First-principles data

Within rSCAN, CoNiIn [P3m1] (remark: doubtful: it includes the strain energy of another functional's geometry) is found to have a ΔEf of 0.12 eV/atom.
La4PO4Cl [C2/m] was studied in PBE, where its ΔEf equals -2.96 eV/atom.